DFT results

According to PBE, a sheet of NbReS4 has a lowest zone-center optical phonon frequency (negative if imaginary) of 141.6 cm-1.